First-principles data

According to HSE06@PBE, a 2D sheet of HfZrS₄ (uniaxial strain of +2.4% parallel to the shortest primitive vector, no Poisson relaxation) has a theoretical lowest direct bandgap of 2.209 eV.
At the GW (G0W0@PBE) level, Hf₃SiO₈ in P-43m (lattice parameters set to Hf₃TiO₈ values) shows a theoretical lowest direct bandgap of 5.837 eV.